Computed values

According to HSE06, MgHfPtZn (F-43m, No. 216) has a density of states within about 0.4 eV of the Fermi energy of 0.330 states/eV per atom.

At the LDA level, a Zr atom occupying a Co lattice site (Zr_Co) in inverse Heusler Fe2CoGe (substituted fraction x = 1/8) shows a density of states within about 0.4 eV of the Fermi energy of 0.835 states/eV per atom, a spin polarization near EF of -27.04 % and a largest local magnetic moment (spin contribution) of 2.580 μB.

At the r²SCAN+D3(BJ) level, a C atom occupying a Se lattice site (C_Se) (site 1 of 4) in 4H(a)-tantalum diselenide (substituted fraction x = 1/32) (remark: doubtful: the cells may differ in a second way, such as a distortion that only some of them made, so their differences needn't come from the stated change) shows a density of states within about 0.4 eV of the Fermi energy of 0.522 states/eV per atom.

According to r²SCAN+SOC, Fe2GeSi (P4/mmm, No. 123) (remark: doubtful: the average over energy may be far from the value at the Fermi level itself, and can even change the other way) has a density of states within about 0.4 eV of the Fermi energy of 0.367 states/eV per atom.